Simulation summary

r2SCAN run on monoclinic gallium oxide, point defect Sc_Ga, 4i site, CN = 6 (O), mean d = 2.00 Å (remark: this charge state isn't settled) finished: minimum Sc–O interatomic distance in charge state +1 = 2.01 Å, Sc off-site displacement, q = +1 = 0.09 Å
HSE06 run on tetragonal hafnium oxide, point defect Sc_Hf finished: minimum Sc–O interatomic distance in charge state +1 = 2.00 Å, Sc off-site displacement, q = +1 = 0.30 Å, minimum Sc–O interatomic distance in charge state -1 = 2.08 Å, Sc off-site displacement, q = -1 = 0.01 Å